Simulation summary

Formula, Space group, System, Theory, Remark, Drop in κ_lat at room temperature [%], Defect-induced thermal resistivity at room temperature [m K/kW]
β-gallium oxide, -, "In-on-Ga substitution (InGa), octahedral Ga position, charge q = 0, defect density 1e20 cm⁻³, isotropic average", PBEsol (partly with r2SCAN force constants) + T-matrix and Boltzmann transport, "the same calculation in r2SCAN missed its lab check; probably a little high, from the phonon mesh", 9.0, 5.9
zinc-blende silicon carbide, -, "Ag-on-Si substitution (AgSi), neutral defect with 3 unpaired electrons, concentration 1 × 10²⁰ cm⁻³", PBEsol (partly with r2SCAN force constants) + T-matrix and Boltzmann transport, "the same calculation in r2SCAN missed its lab check; leaves out scattering by the defect's spin or reorientation; may not be converged in the phonon mesh; from a small supercell, whose images affect the defect strongly", 61, 3.2
diamond cubic Si, Fd-3m, "interstitial N, neutral, 1 unpaired electron, 1e20 defects/cm³", HSE06 (partly with r2SCAN force constants) + T-matrix and Boltzmann transport, "the same calculation in r2SCAN missed its lab check; leaves out scattering by the defect's spin or reorientation; from a small supercell, whose images affect the defect strongly", 40, 3.8
wurtzite aluminum nitride, -, "Ce-on-Al substitution (CeAl), direction-averaged, q = +1, n_def = 1e20 cm⁻³, carrier-phonon scattering not included", r2SCAN + T-matrix and Boltzmann transport, this method missed its lab check on dopants that give free carriers; the defect's scattering is probably a little low, 68, 6.2